DFT results

We ran r2SCAN on Y2CuZn2 (Immm) and found that its average QTAIM atomic volume of Y is 18.0 Å^3, its average QTAIM atomic volume of Cu is 21.9 Å^3 and its average QTAIM atomic volume of Zn is 21.9 Å^3.

When Ca2ScPt4Ge3 (P-4m2) is calculated with r2SCAN, the average QTAIM atomic volume of Ca is 13.5 Å^3, the average QTAIM atomic volume of Sc is 10.9 Å^3, the average QTAIM atomic volume of Pt is 25.3 Å^3 and the average QTAIM atomic volume of Ge is 17.5 Å^3.

We ran r2SCAN+U+rVV10 on CdCl2-type nickel(II) chloride (R-3m) and found that its average QTAIM atomic volume of Ni is 9.9 Å^3 and its average QTAIM atomic volume of Cl is 24.9 Å^3.

When SrScZn2 (P4/mmm) is calculated with r2SCAN, the average QTAIM atomic volume of Sr is 20.9 Å^3, the average QTAIM atomic volume of Sc is 13.1 Å^3 and the average QTAIM atomic volume of Zn is 29.1 Å^3.

When Ca2Pd4P3 (I-4m2) is calculated with r2SCAN, the average QTAIM atomic volume of Ca is 13.1 Å^3, the average QTAIM atomic volume of Pd is 20.1 Å^3 and the average QTAIM atomic volume of P is 18.2 Å^3.

We ran r2SCAN+rVV10 on Sr3Ca2LaTe6 (C2/m) and found that its average QTAIM atomic volume of Sr is 20.4 Å^3, its average QTAIM atomic volume of Ca is 15.1 Å^3, its average QTAIM atomic volume of La is 24.6 Å^3 and its average QTAIM atomic volume of Te is 49.9 Å^3.

We ran r2SCAN on Sc5Mg4Zn2 (Pbam) and found that its average QTAIM atomic volume of Sc is 16.3 Å^3, its average QTAIM atomic volume of Mg is 21.2 Å^3 and its average QTAIM atomic volume of Zn is 35.8 Å^3.

When LiRaBS3 (P21/c) is calculated with r2SCAN, the average QTAIM atomic volume of Li is 3.7 Å^3, the average QTAIM atomic volume of Ra is 30.6 Å^3, the average QTAIM atomic volume of B is 4.4 Å^3 and the average QTAIM atomic volume of S is 32.5 Å^3.

We ran r2SCAN on BaCuZn4 (C2/m) and found that its average QTAIM atomic volume of Ba is 29.7 Å^3, its average QTAIM atomic volume of Cu is 14.9 Å^3 and its average QTAIM atomic volume of Zn is 19.6 Å^3.

When Cu3Sn (P63/mmc) is calculated with r2SCAN, the average QTAIM atomic volume of Cu is 12.6 Å^3 and the average QTAIM atomic volume of Sn is 18.4 Å^3.

When Pt2AuIn4 (R-3m) is calculated with r2SCAN, the average QTAIM atomic volume of Pt is 24.6 Å^3, the average QTAIM atomic volume of Au is 25.0 Å^3 and the average QTAIM atomic volume of In is 19.5 Å^3.

We ran r2SCAN on Rh2ZnAl (Pmma) and found that its average QTAIM atomic volume of Rh is 18.7 Å^3, its average QTAIM atomic volume of Zn is 10.5 Å^3 and its average QTAIM atomic volume of Al is 5.0 Å^3.

We ran r2SCAN+rVV10 on Ag2SnSbSe4 (I4/mmm) and found that its average QTAIM atomic volume of Ag is 19.2 Å^3, its average QTAIM atomic volume of Sn is 20.5 Å^3, its average QTAIM atomic volume of Sb is 21.9 Å^3 and its average QTAIM atomic volume of Se is 26.0 Å^3.

We ran r2SCAN on K(H2SO4)(HSO4) (P21/c) and found that its average QTAIM atomic volume of K is 19.7 Å^3, its average QTAIM atomic volume of H is 1.4 Å^3, its average QTAIM atomic volume of S is 3.6 Å^3 and its average QTAIM atomic volume of O is 17.4 Å^3.

We ran r2SCAN on La4ZnAl3 (R-3m) and found that its average QTAIM atomic volume of La is 25.6 Å^3, its average QTAIM atomic volume of Zn is 26.0 Å^3 and its average QTAIM atomic volume of Al is 30.7 Å^3.

When Sr4Rh (Fdd2) is calculated with r2SCAN, the average QTAIM atomic volume of Sr is 40.1 Å^3 and the average QTAIM atomic volume of Rh is 62.2 Å^3.

We ran r2SCAN on LaPt2P2 (I4/mmm) and found that its average QTAIM atomic volume of La is 19.8 Å^3, its average QTAIM atomic volume of Pt is 19.7 Å^3 and its average QTAIM atomic volume of P is 15.4 Å^3.

When Au2CuGa (Amm2) is calculated with r2SCAN, the average QTAIM atomic volume of Au is 19.2 Å^3, the average QTAIM atomic volume of Cu is 11.5 Å^3 and the average QTAIM atomic volume of Ga is 12.1 Å^3.

When CuAlOSe (P4/nmm) is calculated with r2SCAN, the average QTAIM atomic volume of Cu is 11.7 Å^3, the average QTAIM atomic volume of Al is 5.8 Å^3, the average QTAIM atomic volume of O is 12.4 Å^3 and the average QTAIM atomic volume of Se is 24.3 Å^3.

When WMoB2 (I41md) is calculated with r2SCAN, the average QTAIM atomic volume of W is 13.0 Å^3, the average QTAIM atomic volume of Mo is 12.3 Å^3 and the average QTAIM atomic volume of B is 8.0 Å^3.

When LaNiO2 (P4/mmm) is calculated with r2SCAN+U, the average QTAIM atomic volume of La is 17.6 Å^3, the average QTAIM atomic volume of Ni is 12.5 Å^3 and the average QTAIM atomic volume of O is 11.4 Å^3.

When NbMoS3 (P21/m) is calculated with r2SCAN, the average QTAIM atomic volume of Nb is 13.2 Å^3, the average QTAIM atomic volume of Mo is 12.9 Å^3 and the average QTAIM atomic volume of S is 20.3 Å^3.

We ran r2SCAN+rVV10 on KCuSeBr6 (C2) and found that its average QTAIM atomic volume of K is 22.5 Å^3, its average QTAIM atomic volume of Cu is 14.0 Å^3, its average QTAIM atomic volume of Se is 16.8 Å^3 and its average QTAIM atomic volume of Br is 37.2 Å^3.

We ran r2SCAN on SrAg4In (F-43m) and found that its average QTAIM atomic volume of Sr is 18.3 Å^3, its average QTAIM atomic volume of Ag is 20.9 Å^3 and its average QTAIM atomic volume of In is 26.7 Å^3.

We ran r2SCAN on HfZrFe (C2/m) and found that its average QTAIM atomic volume of Hf is 17.9 Å^3, its average QTAIM atomic volume of Zr is 18.5 Å^3 and its average QTAIM atomic volume of Fe is 19.8 Å^3.

We ran r2SCAN on potassium nitrite (P21/c) and found that its average QTAIM atomic volume of K is 20.8 Å^3, its average QTAIM atomic volume of N is 12.9 Å^3 and its average QTAIM atomic volume of O is 17.9 Å^3.

When MgIr4Zn8 (I4/mmm) is calculated with r2SCAN, the average QTAIM atomic volume of Mg is 6.6 Å^3, the average QTAIM atomic volume of Ir is 21.2 Å^3 and the average QTAIM atomic volume of Zn is 13.7 Å^3.

We ran r2SCAN on NbZnGa (P4/nmm) and found that its average QTAIM atomic volume of Nb is 16.4 Å^3, its average QTAIM atomic volume of Zn is 13.6 Å^3 and its average QTAIM atomic volume of Ga is 16.5 Å^3.

When C12H8Cl2N4Ni (Fdd2) is calculated with r2SCAN+rVV10, the average QTAIM atomic volume of Ni is 9.7 Å^3, the average QTAIM atomic volume of C is 10.2 Å^3, the average QTAIM atomic volume of N is 17.1 Å^3, the average QTAIM atomic volume of H is 5.8 Å^3 and the average QTAIM atomic volume of Cl is 27.9 Å^3.

We ran r2SCAN+rVV10 on Y3BiS6 (R-3) and found that its average QTAIM atomic volume of Y is 15.3 Å^3, its average QTAIM atomic volume of Bi is 20.9 Å^3 and its average QTAIM atomic volume of S is 32.3 Å^3.

We ran r2SCAN on BaRu2O8 (C2/m) and found that its average QTAIM atomic volume of Ba is 24.2 Å^3, its average QTAIM atomic volume of Ru is 11.4 Å^3 and its average QTAIM atomic volume of O is 16.2 Å^3.

We ran r2SCAN on Cs2BaNb2O7 (C2/m) and found that its average QTAIM atomic volume of Cs is 32.1 Å^3, its average QTAIM atomic volume of Ba is 21.0 Å^3, its average QTAIM atomic volume of Nb is 9.2 Å^3 and its average QTAIM atomic volume of O is 13.8 Å^3.